Crystal; Symmetry; System; Theory; Remark; On-site force constant of Cl (softest direction) [eV/Å²]; On-site force constant of Cl (intermediate direction) [eV/Å²]; On-site force constant of Cl (stiffest direction) [eV/Å²]
4H-CSi; P6_3mc, #186; Cl_C defect, 4H phase, C h-site, charge state 0, spin magnetic moment 1 μB; PBEsol; from a small supercell, whose images affect the defect strongly; 6.7; 9.8; 10.8